Simulation summary

compound, system, method, remark, smallest-magnitude principal value of the ²⁹Si hyperfine tensor [MHz], ²⁹Si A-tensor principal component of second-largest magnitude [MHz], largest-magnitude principal component of A(²⁹Si) [MHz]
Si-I, "Ga_Si-C_i, charge 0, spin 1/2, about C2v symmetry, nucleus: Si with 1 Ga at 2.32 Å and 3 Si at 2.33 to 2.34 Å, 3.51 Å from the atom with the most spin, mean of 2 alike", HSE, the isotropic part lacks core polarization, -34.6, -34.9, -49.1